formula & system & theory & remark & result \\
\hline
fluorinated (-111) facet of m-HfO$_{2}$ (θ_F = 18.3 nm⁻²) & C atom (bonded to 3 H and In; one of 2 alike) of intact adsorbed InMe3, coverage 0.76 per nm² & r²SCAN+rVV10 & the surface is metastable, as it has a lower form; partly dissociated, with a bond stretched by over 18%; at best metastable, as a reacted form is lower; a bond of the surface opens & r(C-H) 1.09 angstrom; r(C-In) 2.12 angstrom; vertical distance above the highest heavy atom of the adsorbate-free surface 1.9 angstrom \\
bare anatase TiO2(101) & C atom (bonded to 2 H, C and Ga; one of 3 alike) of intact adsorbed GaEt3, coverage 0.86 per nm² & r²SCAN+rVV10 & - & r(C-H) 1.09 angstrom; interatomic distance between bonded C atoms 1.53 angstrom; r(C-Ga) 1.98 angstrom; vertical distance above the highest heavy atom of the adsorbate-free surface 2.5 angstrom \\
pristine surface of amorphous Al$_{2}$O$_{3}$ & C atom (in C2H5O; bonded to 3 H and C) of reacted EtOH (split into C2H5O (on Al) and H (on O)), coverage 0.90 per nm² & r²SCAN+rVV10 & one small patch, and a learned potential made the glass; other products may be lower & r(C-H) 1.09 angstrom; interatomic distance between bonded C atoms 1.51 angstrom; vertical distance above the highest heavy atom of the adsorbate-free surface 2.0 angstrom \\
clean (10-10) surface of wurtzite ZnO & C atom (in C2H3O2; bonded to 3 H and C) of reacted acetic acid (split into C2H3O2 (on Zn) and H (on O)), coverage 0.75 per nm² & r²SCAN+rVV10 & other products may be lower & r(C-H) 1.09 angstrom; interatomic distance between bonded C atoms 1.50 angstrom; vertical distance above the highest heavy atom of the adsorbate-free surface 3.7 angstrom \\